We ran r²SCAN on ZrHf2U3N6 (No. 12) and found that its net magnetic moment μ is 0.54 μB per atom.